Computed values

Crystal; Space group; Case; Theory; Remark; Formation energy [eV/atom]
AlBP2; Amm2; -; r2SCAN+rVV10; doubtful: it includes the strain energy of another functional's geometry; 0.1
BiFeO5Pb; C2/m; -; PBE+U; -; -1.4
W2Mo2Se5Te3; P3m1; -; optB88-vdW; doubtful: it includes the strain energy of another functional's geometry; -0.3
CdGeN2; P3m1; -; DFT-LDA; -; 0.1
LiNaNbO6Ta; R3; -; DFT (PBEsol); -; -2.7
Ga3Al4P7; R3m; R3m order with 43% unlike pairs; revPBE+D3(BJ); doubtful: it includes the strain energy of another functional's geometry; -0.5
Al2GaInN4; Cm; -; AM05; doubtful: it includes the strain energy of another functional's geometry; -0.8
S4Se4TaW3; P3m1; -; DFT-LDA; doubtful: it includes the strain energy of another functional's geometry; -0.9